Computed values

## W2Mo5 in R-3m
r²SCAN results
free-carrier plasma energy without interband screening: 7.70 eV
minimum unscreened plasma energy over polarizations: 7.62 eV
lowest plasmon excitation energy: 10.98 eV
solar absorptance at zero transmittance: 35 %
T_vis of a 10 nm film: 15 %
bandwidth of hyperbolic dispersion: 0.00 eV

## Ce1 Cl1 H2 O2 in P21/m, #11
r2SCAN+U results
Ce magnetic moment: 0.95 μ_B

## F6 Li1 Pt1 in R-3, #148
r²SCAN results
interband contribution to ε2 at 0.5 eV: 4.1
interband contribution to ε2 at 0.75 eV: 0.01
interband contribution to ε2 at 1 eV: 0.00
interband contribution to ε2 at 1.25 eV: 0.00
interband contribution to ε2 at 1.5 eV: 0.00
interband contribution to ε2 at 2 eV: 0.82

## CdSbS2Br in C2/m
r²SCAN results
electron effective mass m*: 0.45 m_e